Q: What does r2SCAN give for interstitial N in monoclinic ZrO2 in P21/c (net spin 1 μB at charge +2 and 0 μB at charge +1) (remark: such values missed their lab check)?
A: The effective phonon energy at charge +2, +2/+1 configuration coordinate is 34 meV, the Franck–Condon energy EFC in final charge state +1, from the ground-state geometry of initial charge state +2 is 1.94 eV, the Huang–Rhys factor S for relaxation in charge state +1 from the geometry of charge state +2 is 33, the effective phonon energy at charge +1, +2/+1 configuration coordinate is 57 meV and the emission FWHM at 0 K for electron capture in charge state +2 is 0.48 eV.